Ca3PbTe4 (Pm-3m, cubic) was studied in PBEsol (remark: doubtful), where its energy of mixing from CaTe and PbTe in the Fm-3m structure equals 14.77 meV/atom.